{"compound": "rhombohedral In4GaPAs4", "space_group": "#160", "system": "(0001) biaxial strain, ε = +3%", "method": "PBEsol", "remark": "doubtful: differences from other cells or methods may come from unequal k-meshes, smearings or other settings; without LO-TO splitting", "top optical phonon [cm-1]": 333}
{"compound": "cubic AlB3N4", "space_group": "#215", "system": "at p = 4 GPa", "method": "PBEsol", "remark": "without LO-TO splitting", "top optical phonon [cm-1]": 1034}
{"compound": "Sn2PtS6", "space_group": "P-3m1", "system": "on the lattice of Sn2PtSe6", "method": "r2SCAN+rVV10", "remark": "without LO-TO splitting", "top optical phonon [cm-1]": 334}
{"compound": "trigonal Ba3NbSn2O9", "space_group": "#164", "method": "SevenNet-0 (machine-learned potential)", "remark": "without LO-TO splitting", "top optical phonon [cm-1]": 515}
{"compound": "Li2CdSnSe4", "space_group": "I-42m", "method": "SevenNet-l3i5 (machine-learned potential)", "remark": "without LO-TO splitting", "top optical phonon [cm-1]": 331}
{"compound": "Mg3BN3", "space_group": "P4/mmm", "method": "PET-MAD-S 1.6 (machine-learned potential)", "remark": "without LO-TO splitting", "top optical phonon [cm-1]": 1748}
{"compound": "rhombohedral VMo2CrO6", "space_group": "#146", "system": "at p = 2 GPa", "method": "r2SCAN", "remark": "without LO-TO splitting", "top optical phonon [cm-1]": 685}
{"compound": "BaMg2SeS2", "space_group": "Immm", "method": "PBEsol", "remark": "without LO-TO splitting", "top optical phonon [cm-1]": 299}
{"compound": "trigonal BaCu2Te2", "space_group": "#164", "system": "in the unit cell of SrCu2Te2", "method": "r2SCAN", "remark": "without LO-TO splitting", "top optical phonon [cm-1]": 163}
{"compound": "cubic ZrFeRhGa", "space_group": "#216", "system": "at p = 12 GPa", "method": "r2SCAN", "remark": "without LO-TO splitting", "top optical phonon [cm-1]": 257}
{"compound": "orthorhombic TiNbRu3Ga", "space_group": "#38", "system": "-1.5% uniaxial deformation along [001]", "method": "r2SCAN", "remark": "without LO-TO splitting", "top optical phonon [cm-1]": 289}
{"compound": "LaNi4Zn", "space_group": "Cmmm", "method": "HSE06", "remark": "without LO-TO splitting", "top optical phonon [cm-1]": 277}
{"compound": "Au2ZnGa2", "space_group": "P-3m1", "system": "on the lattice of Pt2ZnGa2", "method": "MACE-MPA-0 (machine-learned potential)", "remark": "without LO-TO splitting", "top optical phonon [cm-1]": 239}
{"compound": "2H-AlP", "method": "r2SCAN", "remark": "without LO-TO splitting", "top optical phonon [cm-1]": 438}
{"compound": "cubic CsO4Cl", "space_group": "F-43m", "method": "SevenNet-l3i5 (machine-learned potential)", "remark": "without LO-TO splitting", "top optical phonon [cm-1]": 1002}
{"compound": "trigonal VTaCSe2", "space_group": "#156", "method": "r2SCAN+D3(BJ)", "remark": "without LO-TO splitting", "top optical phonon [cm-1]": 589}
{"compound": "trigonal HfTiSnO6", "space_group": "#149", "system": "at p = 1.5 GPa", "method": "r2SCAN", "remark": "without LO-TO splitting", "top optical phonon [cm-1]": 737}
{"compound": "CsRbV2As4", "space_group": "F-43m", "method": "PBEsol", "remark": "without LO-TO splitting", "top optical phonon [cm-1]": 359}
{"compound": "orthorhombic ordered Na0.8Li0.2I", "space_group": "#71", "method": "PBEsol", "remark": "without LO-TO splitting", "top optical phonon [cm-1]": 217}
{"compound": "trigonal ordered MoS0.5Te1.5", "space_group": "#164", "system": "(0001) biaxial strain, ε = -2%", "method": "rVV10", "remark": "without LO-TO splitting", "top optical phonon [cm-1]": 384}
{"compound": "monoclinic ZnN6", "space_group": "#5", "system": "+1% uniaxial deformation along [100]", "method": "PBEsol", "remark": "without LO-TO splitting", "top optical phonon [cm-1]": 2219}
{"compound": "orthorhombic ZrHfNiSi3", "space_group": "#38", "method": "HSE06", "remark": "without LO-TO splitting", "top optical phonon [cm-1]": 378}
{"compound": "MgCN2", "space_group": "P63/mmc", "method": "PBEsol", "remark": "without LO-TO splitting", "top optical phonon [cm-1]": 2256}
{"compound": "In6AlN7", "space_group": "I-4m2", "method": "r2SCAN", "remark": "without LO-TO splitting", "top optical phonon [cm-1]": 655}